Simulation summary

a TaNbO5(0 1 0) slab (P21/m) (7.7 Å film) was studied in DFT-r2SCAN, where its surface energy equals 0.75 J/m².
ScTaCr4 (F-43m) was studied in PET-OMat-S (machine-learned potential), where its shear modulus (Hill average) equals 64.70 GPa, its Young's modulus (Hill average) equals 174.5 GPa, its elastic constant C11 equals 265.8 GPa, its elastic constant C12 equals 155.8 GPa, its elastic constant C44 equals 72.13 GPa and its Poisson's ratio (Hill average) equals 0.349.
CsCuSe4 (P212121) was studied in vdW-DF3-opt1, where its calculated widest gap near the Fermi level equals 1.144 eV and its calculated gap between filled and empty levels equals 1.144 eV.
Within DFT-PBEsol, SrPdTe (P-6m2) is found to have a density of states within about 0.2 eV of the Fermi level of 0.149 states/eV per atom, a shear modulus (Hill average) of 28.08 GPa, a Young's modulus (Hill average) of 72.95 GPa, an elastic constant C11 of 130.2 GPa, an elastic constant C12 of 74.57 GPa and an elastic constant C13 of 29.33 GPa.
Re_Mg in chalcopyrite MgSiP2 (25% Re) was studied in DFT-HSE06 (remark: doubtful), where its net spin moment of the cell equals 0.974 μB and its largest spin moment on one atom equals 0.577 μB.
Within DFT (LDA), a slab model of the (010) surface of Ba5ZnIn2 (about 7 Å thick (on the ordered crystal's own axes)) is found to have a work function of 2.40 eV.
Within PBEsol+DMFT, TaNb2Mn3 (P4/mmm) is found to have a largest lasting moment of a d shell in the paramagnet of 0.127 μB, a largest instantaneous moment of a d shell of 1.837 μB and a mass enhancement of the quasiparticles of 1.233.
Within DFT-r2SCAN, neutral O_i in Sr3GeO (Imma) (30-atom cell) is found to have a calculated widest gap near the Fermi level of 0.677 eV and a calculated gap between filled and empty levels of 0.677 eV.
Within optPBE-vdW, neutral Ge_Mo (next to 10 Si) in W2Mo2GeSi7 (P4mm) (48-atom cell, from the pure elements) (remark: doubtful: it includes the strain energy of another functional's geometry) is found to have a defect formation energy of 5.93 eV.
Neutral Ag_Se in Ba2Ag2SeTeF2 (P4mm) (32-atom cell) was studied in r2SCANh, where its calculated gap between filled and empty levels equals 0.000 eV and its largest spin moment on one atom equals 0.063 μB.
Within r2SCANh, neutral Cu_Fe in AgCuFe2O4 (P-6m2) (32-atom cell) (remark: doubtful) is found to have a calculated widest gap near the Fermi level of 0.500 eV, a calculated gap between filled and empty levels of 0.500 eV, a net spin moment of the cell of 33 μB and a largest spin moment on one atom of 4.192 μB.
Within PET-OMat-S (machine-learned potential), Ba2Y2Bi2S (I4/mmm) is found to have an elastic constant C44 of 8.35 GPa, a Poisson's ratio (Hill average) of 0.311, a longitudinal speed of sound in a polycrystal of 3.103 km/s, a transverse speed of sound in a polycrystal of 1.625 km/s and an elastic Debye temperature of 164.6 K.
Within DFT-r2SCAN, Co_Ni in Rb2NiAs2 (C2/c) (1 in 6) is found to have a net spin moment of the cell of 1 μB and a largest spin moment on one atom of 1.177 μB.
Within CAM-B3LYP, S_Cl (site 2 of 2) in RbCl (R3m) (25% S) (remark: doubtful: differences from other cells or methods may come from unequal k-meshes, smearings or other settings) is found to have a largest spin moment on one atom of 0.600 μB.
a Ti2GeO6(0 0 1) slab (P42/mnm) (8.8 Å film) was studied in DFT-HSE06, where its ionization potential equals 7.47 eV.
Within DFT-PBEsol, CsMnBr3 (P63/mmc) (remark: not the ground state) is found to have an elastic constant C44 of 2.39 GPa, a largest spin moment on one atom of 4.457 μB and a Poisson's ratio (Hill average) of 0.323. Measurements on CsMnBr3 (P63/mmc) find a C44 of 2.9 GPa (single crystal, 298 K, ultrasonic phase comparison) and an ordered moment of 3.5 μB (CsNiCl3 type, for Mn, 4.5 K).
Neutral Na_Al in Na2H4AlO4Cl (P4/nmm) (48-atom cell, from the pure elements) was studied in r2SCAN+D4, where its defect formation energy equals 9.66 eV.
Within HSE12, a Zn2PAt(1 1 0) slab (I-42d) (6.3 Å film) is found to have an ionization potential of 6.67 eV.
Within DFT-HSE06, a HfNbCS(11-20) slab (P-6m2) (5.0 Å film) is found to have a work function of 3.57 eV.
Within DFT-HSE06, americium-site zirconium in AmCO5Rb (P63/mmc, hexagonal) (16.7% Zr) is found to have a net spin moment of the cell of 19 μB and a largest spin moment on one atom of 3.353 μB.
Neutral V_W (site 1 of 2) in W2Rh3Co3 (P-6m2) (24-atom cell) was studied in DFT-PBEsol, where its density of states within about 0.4 eV of the Fermi level equals 1.084 states/eV per atom, its spin polarisation near the Fermi level equals -1.92 %, its net spin moment of the cell equals 1.501 μB and its largest spin moment on one atom equals 0.184 μB.
Within DFT-r2SCAN, CaNiO3 (R-3c) is found to have a lattice constant a of 5.300 Å and a lattice constant c of 12.38 Å.
Within DFT-PBEsol, Sc3In2Te6 (C2/m) is found to have an energy of formation of -0.90 eV per atom.
Within DFT-r2SCAN, Ti4SiC2S (P-6m2) is found to have a density of states within about 0.2 eV of the Fermi level of 0.363 states/eV per atom.